[RPBE] single Ni adatom on Ni(111) under 3% biaxial tensile strain (remark: the same calculation in r2SCAN+rVV10 missed its lab check on metal adatoms): energy of adsorption from the free atom (negative for stable adsorption) = -3.117 eV
[PBEsol on r²SCAN+rVV10 geometries] Ruddlesden-Popper Ca4Zr3O10, (001) film at -2% biaxial strain, space group P21/c, the ideal Ruddlesden-Popper cell's axes a ≤ b (remark: not checked against measurements; the Ruddlesden-Popper cell can't hold tilts that may lower it): a-axis Born effective charge averaged over the O atoms = -2.70 e, average Born effective charge of O along the b axis = -2.70 e, Born effective charge along c averaged over all O ions = -2.59 e
[HSE06 ΔSCF on r²SCAN+rVV10 geometries] clean InP(110) slab, surface In atom (bonded to 3 P, and to N of the adsorbate; 0.3 Å below the adsorbate-free surface's top heavy atom) beside intact adsorbed SiMe2(NMe2)2, adsorbate coverage of 0.68 per nm² (remark: its lab check passed, but had no case like this): In 3d5/2 binding energy shift relative to the substrate peak = 0.06 eV
[HSE06 at r²SCAN's lattice] hexagonal La2O3 in P-3m1, Si on La's site, charge -1, Cs symmetry, local vibrational mode: the highest of 2, mainly a stretch of O-Si (remark: its lab check passed, but had no case like this; the structure may be metastable in r2SCAN): harm. freq. = 685 cm⁻¹